* Po₃Se₂S₄ (space group P1): SCAN (remark: doubtful: it includes the strain energy of another functional's geometry) formation energy referenced to the C2/m phases of PoSe₂ and PoS₂ 4.519 meV/atom